First-principles data

Compound & Space group & System & Theory & Softest optical mode frequency at q = 0 (negative if unstable) [cm⁻¹] \\
\hline
cadmium diarsenide & I4122, tetragonal & - & PBEsol & 47.61 \\
lithium tantalum niobium oxide (Li3TaNb2O9) & Cm, monoclinic & - & MACE-MPA-0+D3(BJ) (machine-learned potential) & 26.61 \\
auricupride (AuCu3) & - & +2% axial strain in the [001] direction & r2SCAN & 110.5 \\
ordered Sn0.25Ge0.75 & P3m1, trigonal & [1-100], [11-20] shear strain component = +3% & PBEsol & 36.63 \\
CdHg3STe3 & Pmm2, orthorhombic & +0.75% axial strain in the [100] direction & PBE & 15.20 \\
wurtzite indium monophosphide & P63mc, hexagonal & +3% axial strain in the [0001] direction & r2SCAN & 56.64 \\
ordered CsCl0.5Br0.5 & P4/mmm, tetragonal & - & LDA & 45.74 \\
strontium calcium lead oxide (SrCaPb2O6) & Imm2, orthorhombic & - & SevenNet-l3i5 (machine-learned potential) & -89.72 \\